First-principles data

crystal, system, functional, remark, result
silicon (100)-(2×1) with a single hydrogen on each dimer atom, "etch step (*Si)SiF3 + HF(g) + NH3(g) → *SiH + NH3(g) + SiF4(g) (HF breaking the last Si-Si back bond, with NH3 as the proton's relay; once the site has reacted with 2 HF), 1.18 nm² cell", transition-state theory on ωB97M-V//r2SCAN+rVV10 with a CCSD(T) cluster correction, r2SCAN+rVV10 missed its lab check on barriers; a higher saddle may lie on the way, "log10 kf (s⁻¹) at 25 °C, from an intermediate over the barrier 3.2; log10 kf (s⁻¹) at 250 °C, from an intermediate over the barrier 7.6; log10 kf (s⁻¹) at 600 °C, from an intermediate over the barrier 9.9"
otherwise clean (10-10)-oriented GaN surface, "reaction CH3* → CH2* + H* (decomposition of an adsorbed fragment; the group's H moves to a surface N atom that is three or more bonds from its site, and its C atom bonds to a surface Ga atom that is two bonds from its site) at two bonded surface atoms (Ga-CH3 and N-H), 1.32 nm² cell", transition-state theory on HSE06-D3(BJ)//r2SCAN+rVV10, r2SCAN+rVV10 missed its lab check on barriers, log10(k/s⁻¹) at 700 °C 0.7; log10(k/s⁻¹) at 900 °C 2.7; log10(k/s⁻¹) at 1100 °C 4.1
otherwise H-terminated Si(001)-(2×1), "reaction SiCl4(g) → SiCl3* + Cl* (dissociative adsorption) at the two atoms of one dimer (bare Ge and bare Ge), 2.36 nm² cell", transition-state theory on HSE06-D3(BJ)//r2SCAN+rVV10, r2SCAN+rVV10 missed its lab check on barriers, "log10 of the surface reaction rate constant in s⁻¹, starting from the adsorbed state, at 800 °C 9.5; log10 of the surface reaction rate constant in s⁻¹, starting from the adsorbed state, at 1000 °C 9.9"
a-SiO2 with 4.1 OH/nm², "etch step (*O)3Si(OH) + HF(g) + MeOH(g) → (*O)3SiF + CH3OH(g) + H2O(g) (HF replacing OH, with MeOH as the proton's relay), at a site where one Si atom starts bonded to O at 1.59, O at 1.61, O at 1.64, O at 1.65 Å, 1.45 nm² cell", transition-state theory on RPBE//r2SCAN+rVV10, "r2SCAN+rVV10 missed its lab check on barriers; one patch of a glass that a learned potential made; one site of one small amorphous model; the products lie above the transition state; the surface is metastable, as it has a lower form", "log10 of the surface reaction rate constant in s⁻¹ at 25 °C, from the adsorbed state -11.0; log10 of the surface reaction rate constant in s⁻¹ at 250 °C, from the adsorbed state -1.2; log10 of the surface reaction rate constant in s⁻¹ at 600 °C, from the adsorbed state 4.0"
hydroxylated (0001) surface of α-Al2O3 with a bridging OH density of 15.3 nm⁻², "reaction O-H* + O-InMe2* → (O)2InMe* + CH4 (later ligand exchange; following O-H* + InMe3 → O-InMe2* + CH4; the grafted In is bonded to one O and one OH of the surface), 1.37 nm² cell", transition-state theory on HSE06-D3(BJ)//r2SCAN+rVV10, r2SCAN+rVV10 missed its lab check on barriers, log10(k/s⁻¹) at 100 °C 1.4; log10(k/s⁻¹) at 200 °C 3.9; log10(k/s⁻¹) at 300 °C 5.4; log10(k/s⁻¹) at 400 °C 6.6
2×2-reconstructed AlN(0001) surface with N adatoms and H coverage, "reaction Mg(C5H5)2(g) + H* → MgC5H5* + C5H6(g) (exchange with a surface group; the molecule's C atom bonds to the surface group's H atom, and the rest of the molecule stays on the surface) at a surface N adatom, 1.00 nm² cell", transition-state theory on r2SCAN+rVV10, not checked against measurements; a higher saddle may lie on the way; the products lie above the transition state; the saddle covers only a later part of the step, "log₁₀ of the first-order rate constant for crossing the barrier from the start of the path, in s⁻¹, at 1100 °C 8.6; log₁₀ of the first-order rate constant for crossing the barrier from the start of the path, in s⁻¹, at 1350 °C 9.2; log₁₀ of the first-order rate constant for crossing the barrier from the start of the path, in s⁻¹, at 1600 °C 9.7"
clean Ge(001)-2×1, "reaction BH3(g) → BH2* + H* (dissociative adsorption) at the two atoms of one dimer (bare Ge and bare Ge), 2.56 nm² cell", transition-state theory on rev-vdW-DF2//r2SCAN+rVV10, r2SCAN+rVV10 missed its lab check on barriers, "log10 of the surface reaction rate constant in s⁻¹, starting from the adsorbed state, at 300 °C 11.7; log10 of the surface reaction rate constant in s⁻¹, starting from the adsorbed state, at 400 °C 11.9; log10 of the surface reaction rate constant in s⁻¹, starting from the adsorbed state, at 500 °C 12.1"
"4H-SiC(0001), with one OH on each top Si atom", "reaction O-H* + HfCl4 → O-HfCl3* + HCl (first ligand exchange), 0.98 nm² cell", transition-state theory on HSE06-D3(BJ)//r2SCAN+rVV10, r2SCAN+rVV10 missed its lab check on barriers; on the hexagonally stacked one of this polytype's two terraces, "log10 of the surface reaction rate constant in s⁻¹, starting from the adsorbed state, at 100 °C 9.3; log10 of the surface reaction rate constant in s⁻¹, starting from the adsorbed state, at 200 °C 9.9; log10 of the surface reaction rate constant in s⁻¹, starting from the adsorbed state, at 300 °C 10.4; log10 of the surface reaction rate constant in s⁻¹, starting from the adsorbed state, at 400 °C 10.7"
β-Si3N4(0001) with 6.0 Si-H and 6.0 NH per nm², "etch step (*N)2(*NH)SiH + HF(g) + H2O(g) → (*N)2(*NH)SiF + H2(g) + H2O(g) (HF replacing H, with H2O as the proton's relay), 1.50 nm² cell", transition-state theory on ωB97M-V//r2SCAN+rVV10, r2SCAN+rVV10 missed its lab check on barriers, "log10 of the surface reaction rate constant in s⁻¹ at 25 °C, from the adsorbed state -17.5; log10 of the surface reaction rate constant in s⁻¹ at 250 °C, from the adsorbed state -5.1; log10 of the surface reaction rate constant in s⁻¹ at 600 °C, from the adsorbed state 1.5"
"otherwise H-covered Si(001)-2×1, with one Sb atom in the nearest like top site that isn't bonded to the site", "reaction Si2H6(g) → SiH3* + SiH3* (dissociative adsorption) at the two atoms of one dimer (bare Si and bare Si), no H on Sb, 2.36 nm² cell", transition-state theory on HSE06-D3(BJ)//r2SCAN+rVV10, r2SCAN+rVV10 missed its lab check on barriers, "log10 of the surface reaction rate constant in s⁻¹, starting from the adsorbed state, at 800 °C 10.3; log10 of the surface reaction rate constant in s⁻¹, starting from the adsorbed state, at 1000 °C 10.7"
W(110) with a terrace Cl density of 3.5 per nm², "etch step *WOCl + *Cl → WOCl2(g) (the W is an adatom, and takes Cl from the terrace), 1.13 nm² cell", transition-state theory on r2SCAN+rVV10, not checked against measurements; the products lie above the transition state, log10(k/s⁻¹) for barrier crossing at 25 °C -5.6; log10(k/s⁻¹) for barrier crossing at 250 °C 2.6; log10(k/s⁻¹) for barrier crossing at 600 °C 6.9
bare amorphous HfO2 surface, "etch step *OH + *OH → *O + H2O(g) (H2O forming from OH and a neighbouring OH; once the site has reacted with 2 HBr), 1.19 nm² cell", transition-state theory on r2SCAN+rVV10, not checked against measurements; one patch of a glass that a learned potential made; the initial surface may have a lower form; the products lie above the transition state, log10(k/s⁻¹) for barrier crossing at 25 °C -7.3; log10(k/s⁻¹) for barrier crossing at 250 °C 1.4; log10(k/s⁻¹) for barrier crossing at 600 °C 6.0